{"compound": "S substituting for Co at the Σ3 (112)[1-10] symmetric tilt grain boundary in fluorite CoSi2", "system": "substituting on the most compressed Co site, one solute atom per 1.04 nm²", "method": "r2SCAN", "remark": "not checked against measurements", "segregation energy from a substitutional site in bulk CoSi2 (negative if bound) [eV]": 0.65}